First-principles data

With r²SCAN, we obtain for neutral Al on the Ga site (Al<sub>Ga</sub>) (next to 3 P and 1 Sb) in Ga<sub>4</sub>Al<sub>2</sub>P<sub>3</sub>Sb<sub>3</sub> in Pm (24-atom simulation cell) an average outward displacement of the defect's nearest neighbors of -0.004 Å and a largest displacement magnitude among host-lattice atoms of 0.016 Å.